DFT results

Q: What does DFT-r2SCAN give for Ti8O13 (space group R-3, #148)?
A: The elongation of the Wulff shape is 1, the flatness of the crystal's equilibrium form is 1.08, the largest {hkl} Wulff area fraction is 78 %, the average surface energy γ_avg of the Wulff particle is 0.83 J m⁻², the energy of formation of a 5 nm nanocrystal is -3.104 eV/atom and the Wulff shape sphericity Ψ is 0.86.

Q: What does DFT-r2SCAN give for Ti3ZnC2 MAX phase?
A: The magnetic moment is 0.00 μB per atom.

Q: What does RPBE give for the (100) surface of ScO (space group Fm-3m, #225)?
A: The E_ads(N) from RPBE is -2.64 eV.

Q: What does B3LYP give for Ca7Zn24SnO32 (space group P1, #1)?
A: The V/N is 13.5 A^3/atom.

Q: What does DD-RSH-CAM, as a correction to r2SCAN+rVV10 give for the (10-1) surface of α-SrSiO3 (space group C2/c, #15)?
A: The DD-RSH-CAM ionization potential is 9.72 eV and the electron affinity χ calculated with DD-RSH-CAM is 0.76 eV.

Q: What does DFT-r2SCAN give for CuBC4N4 (space group P-43m, #215)?
A: The V/N is 15.6 A^3/atom.

Task: estimate the DFT-r2SCAN result for Ga27As25N2 (space group P1).
Answer: formation energy -0.41 eV/atom

Task: estimate the r2SCAN+rVV10 result for NaGaGeS4 (space group P2_1/c, #14).
Answer: elastic shear modulus 9 GPa and tensile modulus 23 GPa

Task: estimate the DFT-r2SCAN result for Y2Ni2In (space group Cmmm, #65).
Answer: mass per unit volume 6.70 g cm⁻³, decomposition energy ΔEd (compound minus competing phases) -37 meV atom⁻¹, cohesive energy per atom 4.52 eV/atom and DOS at the Fermi level 0.52 per eV per atom

Q: What does DFT-r2SCAN give for ZrNb (space group P4/nmm, #129)?
A: The magnetic moment is 0.00 μB per atom.

Q: What does DFT-r2SCAN give for Ca5ZnO6 (space group C2/m, #12)?
A: The calculated bandgap is 4.18 eV.

Q: What does DFT-HSE06 give for Ba3(AsO4)2 (space group R-3m, #166)?
A: The calculated direct gap Eg^dir is 6.49 eV.

Task: estimate the DFT-r2SCAN result for Ce7Ga (space group Fm-3m, #225).
Answer: mass per unit volume 8.76 g cm⁻³, decomposition energy ΔEd (compound minus competing phases) 47 meV atom⁻¹, cohesive energy per atom 3.95 eV/atom and DOS at the Fermi level 2.12 per eV per atom

Task: estimate the band alignment in G0W0 (on r2SCAN's bands) result for the (101) surface of BaSe3 (space group P-42_1m, #113) (remark: about 0.8 eV more on a face of like energy).
Answer: IP (G0W0) 5.73 eV and EA (G0W0, most stable surface) 3.45 eV

Q: What does a hydrogen-like model (on r2SCAN's band mass) give for the Ag_i defect in Mg2SnGeN4 (space group Pmn2_1, #31) (remark: a hydrogen-like estimate)?
A: The donor ionization energy ΔED from the conduction band edge is 0.03 eV.

Task: estimate the DFT-r2SCAN result for the (110) surface of Hf4FeSn2 (space group I4/mcm, #140).
Answer: surface energy γ 1.22 J m⁻²

Q: What does DFT-r2SCAN give for Mg3In5 (space group I4/mmm, #139)?
A: The average surface energy γ_avg of the Wulff particle is 0.49 J m⁻², the flatness of the crystal's equilibrium form is 1, the elongation of the Wulff shape is 1.04, the Wulff shape sphericity Ψ is 0.93 and the energy of formation of a 5 nm nanocrystal is -0.003 eV/atom.

Q: What does r2SCAN+rVV10 give for half-Heusler LiMgSb (space group F-43m, #216)?
A: The formation energy is -0.69 eV/atom.

Task: estimate the DFT-r2SCAN result for Ti3MoGa2 (space group P-3m1).
Answer: mass per unit volume 6.75 g cm⁻³, decomposition energy ΔEd (compound minus competing phases) -45 meV atom⁻¹, cohesive energy per atom 4.73 eV/atom and DOS at the Fermi level 0.44 per eV per atom

Q: What does DFT-r2SCAN give for Ni2Se (space group P4/nmm, #129)?
A: The V/N is 12.9 A^3/atom.

Task: estimate the DFT-r2SCAN result for LiTl3O2 (space group C2/m, #12).
Answer: V/N 20.5 A^3/atom

Task: estimate the DFT-r2SCAN result for Zr2AlSi (space group Amm2).
Answer: magnetic moment 0.00 μB per atom

Q: What does r2SCAN+rVV10 give for CdIn4Sb4Se (space group R3m, #160)?
A: The mass per unit volume is 5.62 g cm⁻³, the decomposition energy ΔEd (compound minus competing phases) is 20 meV atom⁻¹ and the cohesive energy per atom is 2.85 eV/atom.

Q: What does DFT-r2SCAN give for the (301) surface of NpPd8 (space group I4/mmm, #139)?
A: The WF is 4.55 eV.